Computed values

Electrons in ZrTi2Ni2Pd2As4 (Pm) was studied in HSE06 + SOC, where its Seebeck coefficient at 300 K (doping 1e+18 per cm³) equals -3 μV/K, its Seebeck coefficient at 300 K (doping 1e+19 per cm³) equals -4 μV/K, its Seebeck coefficient at 300 K (doping 1e+20 per cm³) equals -12 μV/K and its Seebeck coefficient at 300 K (doping 1e+21 per cm³) equals -34 μV/K.
Within r²SCAN, ordered Mg0.4Zn0.6Se0.2S0.8 (I-4m2, #119) (at 300 K) is found to have a lattice thermal conductivity (a) of 16 W/(m K), a lattice thermal conductivity (b) of 16 W/(m K) and a lattice thermal conductivity (c) of 8.6 W/(m K).
Within r²SCAN, IrSbS (Pca2_1, #29) is found to have a theoretical least direct gap with spin-orbit coupling of 1.72 eV.
Within HSE06, SbOF3 (P-1) is found to have an electronic permittivity of 2.24, a refractive index of 1.50, a birefringence of 0.099, a reflectance below the gap of 0.039 and an electronic polarisability of 5.33 Å³ per formula unit.
Ca3PN (Pm-3m) was studied in r²SCAN, where its mean longitudinal polar phonon equals 41 meV.
HgZn2S3 (Fdd2, #43) was studied in r2SCAN + SOC, where its undoped Seebeck coefficient with scattering by density of states (900 K) equals -788 μV/K.
perovskite RbMnF3 (Pm-3m, #221) (at 300 K) was studied in r2SCAN+U, where its frequency below which heat is carried in 100 nm grains (50%) equals 123 cm-1 and its frequency below which heat is carried in 100 nm grains (90%) equals 275 cm-1.
Within r²SCAN, KNdPdO3 (C2/m, #12) is found to have a mean phonon frequency (K) of 137 cm-1, a mean phonon frequency (Nd) of 136 cm-1, a mean phonon frequency (Pd) of 193 cm-1 and a mean phonon frequency (O) of 380 cm-1.
Within r2SCAN+U, Mn2VO3(PO4) (Cm, #8) is found to have a formation energy of -2.41 eV/atom.
Within PBEsol + SOC, CaAu2 (Imma, #74) is found to have a resistivity rise at 300 K of 0.34 % per K, a resistivity at 77 K of 2.6 μΩ cm, a resistivity of 8nm wire along best of three axes at 300 K of 20 μΩ cm, a current weighted mean free path at 300 K of 14 nm, a Drude lifetime at 300 K of 16 fs and an electronic thermal conductivity by Wiedemann Franz at 300 K of 62 W/(m K).
Within r2SCAN + SOC, p-type transport in NaClO4·2H2O (P-1, #2) (remark: The holes are so heavy that they may hop rather than move in bands, which the calculation assumes) is found to have a Seebeck coefficient at 900 K (doping 1e+18 per cm³) of 888 μV/K, a Seebeck coefficient at 900 K (doping 1e+19 per cm³) of 689 μV/K, a Seebeck coefficient at 900 K (doping 1e+20 per cm³) of 491 μV/K and a Seebeck coefficient at 900 K (doping 1e+21 per cm³) of 292 μV/K.
Within r²SCAN, Hg3BeTe4 (I-42m) is found to have a band edge's slope at 300 K (valence edge at a fixed lattice) of 0.01 meV/K, a band edge's zero point shift (valence edge at a fixed lattice) of 14 meV and a band edge's shift at 300 K (valence edge at a fixed lattice) of 11 meV.